According to SOGGA, MgScAgNi in #216 (remark: without LO-TO splitting) has a maximum zone-center phonon frequency (no LO-TO splitting) of 277 cm⁻¹.
According to DFT-HSE06, AlGa3P4 in #156 (shear strain of +1.8% between the [0001] and [1-100] directions) has a calculated energy band gap of 2.14 eV.
At the DFT-PBEsol level, CrB-type VB shows a near-Fermi-level density of states (DOS, window half-width ≈ 0.2 eV) of 0.298 states/eV per atom, an average vF of 4.061 10⁵ m/s, a modulus of rigidity (Hill average) of 246.0 GPa, a Young's modulus E in the Hill approximation of 574.8 GPa, a Poisson's ratio (Hill) of 0.168 and a longitudinal wave velocity of the polycrystalline aggregate of 10.33 km s⁻¹.
At the OFR2 level, CsNaLiSb in #160 shows a CBM effective mass of 0.16 m₀.
According to SOGGA11, SrZn5 in #191 has a formation energy of -0.19 eV/atom.
At the DFT-r2SCAN level, VRuFe4 in #216 (remark: doubtful) shows a magnetic moment per atom of 1.62 μ_B/atom.
At the vdW-DF2 level, La2ZnO4 in I4/mmm shows a volume of 16.0 A^3/atom.
According to DFT-r2SCAN, ScHgGaAl in #47 has a formation energy of -0.40 eV/atom.
At the DFT-r2SCAN level, La2SbAs in #166 shows a volume of 32.4 A^3/atom.
According to r2SCAN-L, MgLa2HfO6 in #148 has a CBM effective mass of 2.84 m₀.
According to DFT-PBEsol, Zn3ZrTi2N6 in #157 has an incompressibility of 197 GPa.
At the DFT-PBEsol level, kesterite-type Cu2MnSnS4 (in the Cu2MgSnS4 lattice) shows a calculated energy band gap of 0.00 eV. Experimentally, unstrained Cu2MnSnS4 (stannite, I-42m) has a band gap of 1.59 eV (direct).